Simulation summary

Sc2Na2Si3O10 (P-1), F-for-O substitution (FO) / r2SCAN, against HSE06's band edges / dopant donor level below the conduction-band bottom 1.39 eV / defect's deepest level, from the nearer band edge 1.39 eV